DFT results

| formula | case | functional | remark | shortest lattice parameter of the pseudocubic cell [Å] | bpc (apc ≤ bpc ≤ cpc) [Å] | length of the longest pseudocubic cell edge [Å] |
|---|---|---|---|---|---|---|
| tetragonal P42/nmc phase of ZrO2 with 12.5% Ce on cation sites, the dopants filling neighbouring cation planes one after another, planes normal to the polar phase's b axis | Zr28Ce4O64 cell at its equilibrium lattice parameters | PBEsol | - | 5.113 | 5.118 | 5.205 |
| monoclinic HfO2, space group P21/c | +2% biaxial strain relative to the polar phase's (111) plane, lowest-energy orientation for this phase | LDA | not checked against measurements | 4.884 | 5.043 | 5.263 |